HfPtGa6 (space group R-3m); HSE06; electronic DOS in a window of about ±0.4 eV centered on the Fermi energy 0.247 states/eV per atom; VRH shear modulus G 48.86 GPa; polycrystalline Young's modulus (Hill) 125.3 GPa; elastic tensor component C11 227.0 GPa; elastic tensor component C12 65.51 GPa; elastic tensor component C13 57.69 GPa
MnPd10 (space group C2/m, monoclinic); vdW-DF2; electronic DOS in a window of about ±0.4 eV centered on the Fermi energy 1.433 states/eV per atom; spin polarization near the Fermi level 7.01 %; maximum site-projected spin moment 3.797 Bohr magnetons
TiCu2Ge (space group P4/mmm), neutral Cu vacancy, 32-atom cell; r2SCAN; electronic DOS in a window of about ±0.4 eV centered on the Fermi energy 0.553 states/eV per atom
Hf3GaN2 (space group P63/mmc), neutral C interstitial, 48-atom cell; r2SCAN; electronic DOS in a window of about ±0.4 eV centered on the Fermi energy 0.338 states/eV per atom
Z phase (NbCrN), phosphorus replacing nitrogen (P_N), substitution level 1/8; optB88-vdW; electronic DOS in a window of about ±0.4 eV centered on the Fermi energy 0.421 states/eV per atom
MgSnIn4S8 (space group R3m, rhombohedral), thallium replacing indium (Tl_In) (4-fold site), substitution level 1/8; HSE06; electronic DOS in a window of about ±0.4 eV centered on the Fermi energy 0.024 states/eV per atom
La3Ag2Al7 (space group R-3m, rhombohedral), lead replacing silver (Pb_Ag), substitution level 1/8; rMS-RPBEl; electronic DOS in a window of about ±0.4 eV centered on the Fermi energy 0.379 states/eV per atom
Zr4NbAu3 (space group P4/mmm), Sc substituting for Nb, 1 in 4; PBEsol; electronic DOS in a window of about ±0.4 eV centered on the Fermi energy 1.148 states/eV per atom
Mg3RuRh2Sn3 (space group P-62m), neutral Mg vacancy, 27-atom cell; BEEF-vdW; electronic DOS in a window of about ±0.4 eV centered on the Fermi energy 0.532 states/eV per atom
HfTaSSe3 (space group P3m1, trigonal), neutral tantalum on the hafnium site (Ta_Hf), simulation box of 24 atoms; rVV10; electronic DOS in a window of about ±0.4 eV centered on the Fermi energy 0.453 states/eV per atom
Y2RuNi3P4 (space group P-4m2, tetragonal), neutral vacant phosphorus site (Va_P) (site 1 of 3), simulation box of 30 atoms; r2SCAN; electronic DOS in a window of about ±0.4 eV centered on the Fermi energy 0.483 states/eV per atom
YVOSe2 (space group C2/m, monoclinic), neutral vacant selenium site (Va_Se) (3-fold site), simulation box of 30 atoms; r2SCAN; electronic DOS in a window of about ±0.4 eV centered on the Fermi energy 0.352 states/eV per atom; spin polarization near the Fermi level 97.87 %; net spin magnetization integrated over the cell 14 Bohr magnetons; maximum site-projected spin moment 2.093 Bohr magnetons
MgPd9Zn2 (space group P4/mmm), Hg substituting for Zn, 1 in 8; HSE06; electronic DOS in a window of about ±0.4 eV centered on the Fermi energy 0.637 states/eV per atom
ScHfIr2 (space group Immm, orthorhombic); r2SCAN; electronic DOS in a window of about ±0.4 eV centered on the Fermi energy 0.483 states/eV per atom; VRH shear modulus G 81.67 GPa; polycrystalline Young's modulus (Hill) 215.8 GPa; Poisson's ratio νH in the Hill approximation 0.321; polycrystalline longitudinal sound velocity 4.566 km s⁻¹; aggregate shear-wave velocity VS 2.344 km s⁻¹
trinickel silicide (space group Pm-3m, cubic), iridium replacing silicon (Ir_Si), substitution level 1/8; PBEsol; electronic DOS in a window of about ±0.4 eV centered on the Fermi energy 0.889 states/eV per atom
VRu2Si (space group P4/mmm, tetragonal); HISS (remark: doubtful); electronic DOS in a window of about ±0.4 eV centered on the Fermi energy 0.207 states/eV per atom; spin polarization near the Fermi level 94.53 %